Simulation summary

crystal & space group & case & method & energy of formation [eV per atom] \\
\hline
Cd$_2$CoO$_4$ & Fddd & - & r2SCAN+U & -1.05 \\
Fe$_8$Ga$_3$Al & Immm & - & r2SCAN & -0.08 \\
TcIrGa4 & F222 & - & r2SCAN & -0.41 \\
Fe$_2$Ni$_3$Be & P4/mmm & - & r2SCAN & -0.21 \\
Ca$_4$AuHgCd$_2$ & P4/mmm & - & r2SCAN & -0.54 \\
K$_2$CrO$_3$ & Cmcm & - & r2SCAN & -2.02 \\
Ti2Ni2InSb & R3m & - & r2SCAN & -0.49 \\
BaInI2Cl & P-6m2 & - & r2SCANh & -1.68 \\
Cs$_2$Hg$_3$S$_4$ & C2/c & without spin polarization & r2SCAN+rVV10 & -0.70 \\
Ti$_3$B$_4$N & R$\bar{3}$m & - & PBE & -1.18 \\
CsGaO$_2$ & Immm & - & r2SCAN & -1.89 \\
WMoF$_6$ & P4/mmm & - & HSE06 & -2.34 \\